| compound | system | method | remark | binding energy (positive if bound) relative to interstitial H 6.9 Å into the amorphous InGaZn4O7 (Fermi level at the CBM of amorphous InGaZn4O7) [eV] |
|---|---|---|---|---|
| an O vacancy with added H near the interface of amorphous Al2O3 on amorphous InGaZn4O7 | 2.2 Å into the amorphous InGaZn4O7 from interface 1 | HSE06 hybrid DFT | one site in one model; the passivant doesn't stay bonded at the defect; not checked against measurements | -0.40 |